DFT results

Sr<sub>2</sub>BiFeO<sub>6</sub> [I4/m] / r2SCAN+U / E<sub>form</sub>: -2.18 eV/atom